Calculated properties

diffusion of the interstitial H along the Σ13 (510)[001] symmetric tilt grain boundary in rock-salt TiN; r2SCAN (remark: not checked against measurements); point-defect segregation energy from bulk TiN (negative if exothermic): -3.08 eV